DFT results

crystal & symmetry & case & functional & remark & result \\
\hline
MnMoTaGe & F-43m & - & PET-OMat-S (machine-learned potential) & - & incompressibility 179 GPa \\
WCrNi & Imma & - & SCAN & doubtful: it includes the strain energy of another functional's geometry & E$_f$ 0.10 eV/atom \\
In$_2$NaKAs$_2$ & Cm & 1 + 1 superlattice & SevenNet-0 (machine-learned potential) & - & incompressibility 17 GPa \\
Ti-Co-Cu-Rh compound Ti$_{2}$Co$_{4}$CuRh & P4/mmm & 1:1 superlattice & DFT (PBEsol) & - & E$_f$ -0.33 eV/atom \\